crystal	symmetry	theory	bulk modulus [GPa]
Rb2NiF4	I4/mmm	r2SCAN+U	48
hexagonal ScTi2B6	P6/mmm, #191	r²SCAN	236
monoclinic Y5Si4	P21/c, #14	r²SCAN	76
Ti6Zn5Al	Cmmm	r²SCAN	124
monoclinic Sc6Si2BiSe3	C2/m, #12	r²SCAN	76
rhombohedral La2CrAl3	R-3m, #166	r²SCAN	67
monoclinic Ti4NbN	C2/c, #15	r²SCAN	149
orthorhombic Sr3InP3	Pnma, #62	r2SCAN+rVV10	46